Calculated properties

With r2SCAN, we obtain for anti-NiAs-type NbN (-0.75% uniaxial strain along [1-100]) a near-Fermi-level density of states (DOS, window half-width ≈ 0.2 eV) of 0.181 states/eV per atom, a mean carrier speed at the Fermi energy of 4.464 10⁵ m/s, an E_strained − E_unstrained of 0.990 meV/atom and an applied uniaxial stress (σ > 0 for tension) of -3.938 GPa.
With r2SCAN, we obtain for In4N3Sb (Pm) a lowest ω_opt(Γ) (< 0 if imaginary) of 40.21 cm^-1.